First-principles data

Within AM05, MnRh5Cu2 (I4/mmm) is found to have an average DOS within approximately ±0.4 eV of the Fermi level of 1.166 states/eV per atom, a spin polarization near the Fermi level of 22.99 % and a maximum local spin moment of 2.692 μB.
Ni$_{3}$Y$_{2}$(110) surface (Cmce, #64) (t$_{film}$ = 4.4 Å) was studied in DFT-HSE06, where its average DOS within approximately ±0.2 eV of the Fermi level equals 0.398 states/eV per atom.
Within DFT-r2SCAN, Mg2Sc2Ir4B (I4/mmm) is found to have an a-axis lattice constant of 6.014 Å, a c of 7.543 Å, a density of 11.18 g/cm³, a mean NN distance of 2.276 Å and a minimum distance between any two atoms of 2.056 Å.
Os substituting for Fe in Mn3Fe2Ge3 (P63/mcm) (1 in 8) was studied in DFT-r2SCAN, where its substitution energy equals 0.54 eV.